Computed values

rock-salt scandium monoselenide [Fm-3m], -1.5% (111) biaxial strain by GW (G0W0 from PBEsol) => DOS within ~0.2 eV of EF 0.558 states/eV per atom, avg. Fermi velocity vF 7.127 10⁵ m/s
Nb4W2Mo3 intermetallic [P-3m1], +0.5% (0001) biaxial strain by DFT-PBEsol (remark: doubtful) => DOS within ~0.2 eV of EF 0.559 states/eV per atom
Nb2Cr3Mo [R-3m] by OFR2 => DOS within ~0.2 eV of EF 1.157 states/eV per atom
CaLiGa3 intermetallic [I-4m2], -1.5% uniaxial strain parallel to [100] by DFT-r2SCAN => DOS within ~0.2 eV of EF 0.338 states/eV per atom, total energy per atom referenced to zero strain 1.253 meV atom⁻¹, uniaxial stress (+ tensile, − compressive) -1.306 GPa
zirconium tantalum carbide (Zr2Ta2C3) [C2/m], external pressure of 3 GPa by DFT-r2SCAN => DOS within ~0.2 eV of EF 0.278 states/eV per atom
Cr3Fe intermetallic [Cmcm], -2.4% biaxial (001) strain at constant perpendicular cell length by DFT-r2SCAN (remark: doubtful: the cells may be in different spin or electronic states, so their differences needn't come from the stated change) => DOS within ~0.2 eV of EF 0.615 states/eV per atom
Ba4AsS3 [Pm-3m], +3.6% biaxial (111) strain at constant perpendicular cell length by vdW-DF-cx => DOS within ~0.2 eV of EF 0.575 states/eV per atom
IrPd3 intermetallic [Pm-3m], in the IrRh3 lattice by MS2 (remark: doubtful) => DOS within ~0.2 eV of EF 1.113 states/eV per atom, avg. Fermi velocity vF 3.685 10⁵ m/s
Ru8Ga intermetallic [I4/mmm] by DFT-HSE06 => DOS within ~0.2 eV of EF 0.530 states/eV per atom
MoP [P-6m2] by v2-sregTM => DOS within ~0.2 eV of EF 0.401 states/eV per atom, avg. Fermi velocity vF 6.046 10⁵ m/s
strontium gold selenide (SrAuSe2) [C2/m] by DFT-r2SCAN (remark: doubtful: the cells may differ in a second way, such as a distortion that only some of them made, so their differences needn't come from the stated change) => DOS within ~0.2 eV of EF 0.930 states/eV per atom, avg. Fermi velocity vF 2.340 10⁵ m/s
Sr3SiO [Pm-3m], on the lattice of Ca3SiO by DFT-HSE06 => DOS within ~0.2 eV of EF 0.017 states/eV per atom
barium technetium oxide (Ba2TcO4) [I4/mmm] by TM => DOS within ~0.2 eV of EF 0.384 states/eV per atom
vanadium(IV) telluride [P-6m2] by rev-vdW-DF2 => DOS within ~0.2 eV of EF 0.398 states/eV per atom, DOS spin polarization near EF -28.47 %, maximum site-projected spin moment 0.912 μ_B
Ta2Al3Ti2 intermetallic [R-3m] by DFT (LDA) => DOS within ~0.2 eV of EF 0.876 states/eV per atom
ScNi2 intermetallic [Fd-3m], uniaxially strained by +2% along [001], zero transverse strain by DFT-HSE06 => DOS within ~0.2 eV of EF 0.463 states/eV per atom